First-principles data

r2SCAN+D4 run on V2OS2 (#139) finished: net spin moment = 0.00 μB/atom
DFT (r2SCAN) run on TiMo4Ga2 (#47) finished: crystallographic density D_x = 8.95 g/cm3, E_hull (compound itself excluded from the hull) = 29 meV/atom, E_coh = 4.95 eV per atom, density of states at the Fermi level = 0.55 per eV per atom
DFT (r2SCAN) run on InRuO3 (Pnma) finished: crystallographic density D_x = 7.87 g/cm3, E_hull (compound itself excluded from the hull) = 158 meV/atom, E_coh = 4.75 eV per atom, density of states at the Fermi level = 0.09 per eV per atom
DFT (r2SCAN) run on NaSi2N3 (Cmc21) finished: bulk modulus B_0 = 200 GPa